Computed values

- Pd5Ge7 (I4mm): DFT-PBEsol bulk modulus B0 126 GPa
- ZrSe2Br2 (C2/m): MACE-MPA-0+D3(BJ) (machine-learned potential) bulk modulus B0 25 GPa
- ordered Cd0.25Hg0.25Zn0.5Te0.5Se0.5 (Cm): Stillinger-Weber (force field) bulk modulus B0 54 GPa
- ordered In0.375Ga0.375Al0.25As (R3m): DFT-PBEsol bulk modulus B0 63 GPa